clean GaAs(001) with the β2(2×4) reconstruction, reaction Al(CH3)3(g) → Al(CH3)2* + CH3* (dissociative adsorption; Al(CH3)2 goes to the As atom and CH3 to the Ga atom) at a threefold atom at the trench's edge and the dimer atom that it bears (bare Ga and bare As), surface supercell of 2.55 nm² by r2SCAN+rVV10 (remark: not checked against measurements) -> reactant adsorption energy (negative if bound) -1.19 eV, energy of reaction, from isolated reactants to product -1.21 eV
otherwise H-passivated 4H-SiC(0001) surface with bilayer-high steps, reaction GeH4(g) → GeH3* + H* (dissociative adsorption; GeH3 goes to the C atom and H to the Si atom) at an atom of a step's edge and the lower terrace's nearest (bare C and bare Si), surface supercell of 2.62 nm² by r2SCAN+rVV10 (remark: not checked against measurements) -> reactant adsorption energy (negative if bound) -0.22 eV, energy of reaction, from isolated reactants to product -3.08 eV
hydrogen-passivated silicon (001) 2×1 surface having SB steps without rebonded edge atoms, reaction SnCl4(g) + H* → SnCl3* + HCl(g) (exchange with a surface group; the two bonds swap partners) at a surface Si atom at a step's edge, surface supercell of 4.73 nm² by rev-vdW-DF2//r2SCAN+rVV10 (remark: not checked against measurements) -> reactant adsorption energy (negative if bound) -0.37 eV, energy of the separated products relative to the separated reactants -0.08 eV, energy change from separated reactants to products still adsorbed on the surface -0.35 eV, energy needed to release the adsorbed product into the gas phase 0.27 eV
OH-terminated α-cristobalite SiO₂(101), 4.9 single SiOH/nm², reaction O-HfCl3* + MeOH → O-HfCl2(OMe)* + HCl (co-reactant's ligand exchange; following O-H* + HfCl4 → O-HfCl3* + HCl; the grafted Hf is bonded to one O and one OH of the surface), surface supercell of 1.63 nm² by r2SCAN+rVV10 (remark: not checked against measurements) -> reactant adsorption energy (negative if bound) -1.19 eV, energy of the separated products relative to the separated reactants 0.15 eV, reaction energy at the most stable site found, from separated reactants to separated products 0.03 eV, energy change from separated reactants to products still adsorbed on the surface -0.23 eV, energy needed to release the adsorbed product into the gas phase 0.38 eV